According to r²SCAN, pyrite-type NiSe2 (space group Pa-3) (no spin) has a crystallographic density D$_{x}$ of 6.95 g/cm^3, an atomisation energy per atom of 3.49 eV/atom and a D(E$_{F}$) of 0.659 per eV per atom. Experimentally, NiSe2 (pyrite, Pa-3) has a density of 6.792 g/cm³ (powder, X-ray).
At the r²SCAN level, ThRuIrAs2 (space group P4/nmm) shows a crystallographic density D$_{x}$ of 12.28 g/cm^3, a signed distance to the hull of all other phases (positive above) of -25 meV/atom, an atomisation energy per atom of 5.91 eV/atom and a D(E$_{F}$) of 0.49 per eV per atom.
At the r²SCAN level, B$_{4}$HfW (space group Immm) shows a crystallographic density D$_{x}$ of 12.17 g/cm^3, an atomisation energy per atom of 7.10 eV/atom and a D(E$_{F}$) of 0.25 per eV per atom.
At the GGA-PBE level, MgSeO$_{3}$ (magnesium selenite) (space group Pnma) shows a crystallographic density D$_{x}$ of 4.25 g/cm^3, a signed distance to the hull of all other phases (positive above) of 0 meV/atom and an atomisation energy per atom of 4.30 eV/atom.